| crystal | system | theory | remark | result |
|---|---|---|---|---|
| GeSe (amorphous) | reaction Ge-Se + NH3 → Ge-NH2 + H-Se of one molecule with one Ge-Se bond, on average for 3 bonds taken as representative | rev-vdW-DF2 on r²SCAN+rVV10 geometries | the same calculation in r2SCAN+rVV10 missed its lab check on reaction energies; a learned potential made the glass; many such bonds gave no path; at some sites the attacked bond doesn't fully break | energy change on reaction, starting from the free gas and the gas-free glass (negative when favoured) 1.15 eV |
| the reaction BHOC(CF3)(CHC(CF3)(O))* → BOC(CF3)(CHC(CF3)(O))* + H* on Ir(100) | - | r²SCAN+rVV10//rev-vdW-DF2 | not checked against measurements | reaction energy with each species adsorbed separately -1.02 eV |
| amorphous Ta2O5 | reaction Ta-O + HCl → Ta-Cl + H-O of one molecule with one Ta-O bond, lowest found in a search over such bonds | PBE0-D3(BJ) on r²SCAN+rVV10 geometries | the same calculation in r2SCAN+rVV10 missed its lab check on reaction energies; a learned potential made the glass; the search is unsure in glasses with a metal; the attacked bond doesn't fully break | energy change on reaction, starting from the free gas and the gas-free glass (negative when favoured) -1.07 eV |
| CH3OH* dissociation to CH3O* and H* on the Ru(0001) surface at a Cp precoverage of 1.9 nm⁻² | 1.59 nm² surface supercell | r²SCAN+rVV10//rev-vdW-DF2 | not checked against measurements | reaction energy with each species adsorbed separately -0.77 eV |